We ran DD-PBE0 on HSE06 geometries on a boron-on-carbon substitution complexed with a beryllium-on-silicon substitution (BC–BeSi) in 4H-silicon carbide (4H polytype, charge -2, spin 1/2, on the hexagonal site of Si and the quasi-cubic site of C, about Cs symmetry, nucleus: C with 4 Si at 1.88 to 1.91 Å, 3.08 Å from the atom with the most spin) and found that its isotropic ¹³C hyperfine coupling a is 14.8 MHz, its axial ¹³C hyperfine coupling b (A∥ = a + 2b) is 2.86 MHz and its net spin on the atom (in its Voronoi cell) is 0.028 electrons.
We ran PBEsol on HSE06 geometries on a substitutional palladium impurity (PdC) in cubic diamond (carbon) (charge +1, spin 1/2, about C3v symmetry, nucleus: C with 3 C at 1.49 Å and 1 Pd at 1.86 Å, with the most spin) and found that its isotropic ¹³C hyperfine coupling a is 37.7 MHz, its axial ¹³C hyperfine coupling b (A∥ = a + 2b) is 47.7 MHz and its net spin on the atom (in its Voronoi cell) is 0.374 electrons.